Simulation summary

Formula	Space group	Functional	Remark	Energy of mixing from SrTe and SrS in the Fm-3m structure [meV/atom]
Sr4TeS3	Pm-3m	r2SCAN0	doubtful: it includes the strain energy of another functional's geometry	88.14
SSr2Te	P4/mmm	vdW-DF-C09	-	103.3